| compound | symmetry | theory | DOS near EF (about ±0.2 eV) [states/eV per atom] | G_Hill [GPa] | Hill-averaged Young's modulus [GPa] | elastic tensor component C11 [GPa] | elastic tensor component C12 [GPa] | elastic tensor component C13 [GPa] |
|---|---|---|---|---|---|---|---|---|
| Al4CuIr3 | P4/mmm | PBEsol | 0.205 | 107.3 | 275.2 | 350.3 | 138.3 | 163.5 |